Calculated properties

| Formula | Symmetry | Functional | Incompressibility [GPa] | expt. |
|---|---|---|---|---|
| GdYBi₂₂Cu₈O₄₈ | P1 | r2SCAN+U | 58 | - |
| ScZr₂C₃ | C2/m | PBEsol | 209 | - |
| MgTa₂C | P3̄m1 | r2SCAN | 143 | - |
| Ag12Te | P4/nmm | r2SCAN+rVV10 | 96 | - |
| ZrW₂O₆ | P2₁/c | r2SCAN | 267 | - |
| galena (PbS) | Fm3̄m | r2SCAN+rVV10 | 61 | bulk modulus = 52.88 GPa (galena, 298 K) |
| FeGa | R3̄m | r2SCAN | 130 | - |
| W₄Mo₄Re₃Si₂₂ | Cm | r2SCAN | 231 | - |
| Ag₆Ti₂SnS₉ | R3 | r2SCAN | 72 | - |
| InGeTe₂ | R3̄m | r2SCAN+rVV10 | 53 | - |
| AgRu₂O₄ | Pnma | r2SCAN | 197 | - |
| Tc₂CoRu | Cmcm | r2SCAN | 324 | - |
| NaTa6Nb4S4 | P4/mmm | r2SCAN | 74 | - |
| CaTa₂O₆ | P3̄1m | r2SCAN | 115 | - |
| NaBiS2 | Fd-3m | r2SCAN | 47 | - |
| MgGaSbTe | R3m | r2SCAN+rVV10 | 45 | - |